First-principles data

compound  symmetry  system  theory  remark  E_a(H2(g) dissociative adsorption, r2SCAN) [eV]
LiRhZnSn  F-43m  (110) surface  r²SCAN  on (110), nearest to Rh  0.12